Formula	Case	Theory	Remark	¹⁷O C_Q [MHz]
non-crystalline InGaZnO4	O atom (bonded to 1 In and 2 Ga at 1.84 to 2.24 Å), defect-free, quenched sample 3	r2SCAN with semicore states	such values missed their lab check; a learned potential made the glass	4.12